{"formula": "O vacancy with added NH near the a-La2O3/a-SiO2 interface", "case": "a-La2O3 side of interface 1, d = 0.5 Å", "xc": "HISS", "remark": "one site in one model; one charge is only metastable; the glass itself may hold the carrier; the same calculation in HSE06 missed its lab check", "thermodynamic transition level ε(0/-1) relative to the valence band maximum of amorphous La2O3 [eV]": 5.61}